Calculated properties

When a freestanding Hf0.5Zr0.5O2 membrane with (110) faces and 6 cation layers, derived from the tetragonal P42/nmc polymorph (indexed using lattice parameters 3.6, 3.6 and 5.2 Å, alternating planes of hafnium and zirconium, uptake of 4 H2O per 26 Å² cell on each face) is calculated with r2SCAN+rVV10 (remark: not checked against measurements), the energy relative to the bulk monoclinic (P21/c) phase and free H2O at 0 K is -225.4 meV per cation and the energy of the crystal that it was cut from relative to the bulk monoclinic (P21/c) phase is 94.9 meV per cation. When a free-standing (110) film of 8 cation layers cut from polar orthorhombic (Pca21) HfO2 (polar axis c, with 4 H2O taken up on each face per 36 Å² cell) is calculated with r2SCAN on r2SCAN+rVV10 geometries (remark: not checked against measurements), the energy relative to the bulk monoclinic (P21/c) phase and free H2O at 0 K is -130.2 meV per cation and the energy of the crystal that it was cut from relative to the bulk monoclinic (P21/c) phase is 61.7 meV per cation. When an antipolar Pbca ZrO2 (100) slab in vacuum (6 cation layers) (Miller indices referred to a 10.1 × 5.3 × 5.1 Å cell, 1 H2O adsorbed per 27 Å² surface cell on each side) is calculated with HSE06 on r2SCAN+rVV10 geometries (remark: not checked against measurements), the energy relative to the bulk monoclinic (P21/c) phase and free H2O at 0 K is 266.3 meV per cation and the energy of the crystal that it was cut from relative to the bulk monoclinic (P21/c) phase is 55.1 meV per cation.